| Crystal | Symmetry | System | Method | Remark | Result |
|---|---|---|---|---|---|
| Ba3SrBi2 | Immm | - | optB88-vdW | - | N(E) within ~0.4 eV of EF 0.431 states/eV per atom |
| Ti6AlInC2 | Pmma | 2 + 2 superlattice | LDA | - | calculated VBM–CBM gap 0.00 eV |
| WSSe | - | nanosheet | HSE06 | doubtful | CBM depth below vacuum 3.08 eV |
| Li2TaNbO6 | R3 | 1:1 superlattice | PET-MAD-S 1.6+D3(BJ) (machine-learned potential) | - | volume per atom 10.3 Å^3/atom |
| CdMgZn2S4 | P3m1 | - | revPBE | - | volume per atom 23.3 Å^3/atom |
| VS2 | - | sheet, two layers, turned 180°, S over V | LDA | doubtful | electron work function 6.29 eV |
| Li2SrTaNbO7 | P4/mmm | 2:2 superlattice | PBEsol | - | harmonic average of the effective mass of holes over crystal directions 1.633 m₀ |
| SrPbPI | - | nanosheet, bilayer, one layer rotated by 180°, Pb directly above Sr | rev-vdW-DF2 | - | cell parameter a 4.300 angstrom; average distance from each atom to its closest neighbor 2.998 angstrom; separation of the outermost nuclei along the surface normal 13.69 angstrom; distance between the centres of the two layers 8.429 angstrom |
| VPO3 | - | nanosheet | PBE+D3(BJ) | doubtful: a missing or small moment may come from starting with too little spin, or none | cell parameter a 4.689 angstrom; average distance from each atom to its closest neighbor 1.671 angstrom; separation of the outermost nuclei along the surface normal 2.863 angstrom |
| GeSi2 | I4_1/amd | - | GW (G0W0@PBE) | - | calculated VBM–CBM gap 0.96 eV |
| In2TeSe | - | sheet, two layers, turned 180°, Se over In | HSE06 | - | calculated VBM–CBM gap 1.54 eV |
| Zr2S2TeSe | P3m1 | - | PBEsol | - | N(E) within ~0.4 eV of EF 0.193 states/eV per atom |
| CaCl2 | - | sheet, two layers, parallel, Cl over Cl | PBE+D3(BJ) | - | ionisation energy 8.07 eV |
| In2SeS | - | nanosheet, bilayer, one layer rotated by 180°, Se directly above In | PET-OMAD-S+D3(BJ) (machine-learned potential) | - | bilayer binding energy 0.460 J/m^2 |
| TaMoSe4 | P-6m2 | - | LDA | - | N(E) within ~0.4 eV of EF 0.364 states/eV per atom |
| H2Cd2O2BrCl | P3m1 | 2:2 superlattice | HSE06@PBE | - | calculated VBM–CBM gap 2.78 eV |
| Zn2SeTe | P3m1 | - | Stillinger-Weber (force field) | - | Voigt–Reuss–Hill shear modulus 32.72 GPa; polycrystalline Young's modulus (Hill) 86.15 GPa; elastic modulus C11 132.3 GPa; elastic modulus C12 63.29 GPa; elastic modulus C13 49.15 GPa; elastic modulus C33 118.8 GPa |
| SnSe2 | - | nanosheet | rev-vdW-DF2 | - | calculated VBM–CBM gap 0.69 eV |
| BiScO3 | R3c | - | HSE03 | - | calculated VBM–CBM gap 3.99 eV |
| MgSiS3 | - | nanosheet, 2L, θ = 180°, S atop S | rev-vdW-DF2 | - | N(E) within ~0.2 eV of EF 0.326 states/eV per atom; bilayer binding energy 0.304 J/m^2 |
| BiSbSeTe2 | - | nanosheet | PBE+D3(BJ) | - | enthalpy of formation -0.16 eV atom⁻¹ |
| Cd2ZnHgS2Se2 | Pm | 1:1 superlattice | PBE | - | volume per atom 26.4 Å^3/atom |
| GeC | - | sheet, two layers, parallel, C over a hollow | revTPSS | - | calculated minimum direct energy gap 1.802 eV |
| TiCrCoNiSb2 | R3m | 1:1 superlattice | r2SCAN | doubtful: it includes the strain energy of another functional's geometry | enthalpy of formation -0.35 eV atom⁻¹ |